Formula	Space group	System	Method	Density of states within about 0.2 eV of the Fermi energy [states/eV per atom]
Au	Im-3m	(110) surface, 9.2 Å film	WC	0.309